Simulation summary

Calculations on monoclinic CsH4N2Rb (space group Pm, monoclinic) (-3% biaxial strain in the (001) plane) with r2SCAN yield a distance from hydrogen to the furthest atom in its first coordination sphere of 1.025 angstrom and a relative change in the (001) interplanar spacing of 1.955 %.
Calculations on orthorhombic CuH3Sr (space group Cmc2_1, orthorhombic) with r2SCAN yield a distance from hydrogen to the furthest atom in its first coordination sphere of 1.665 angstrom.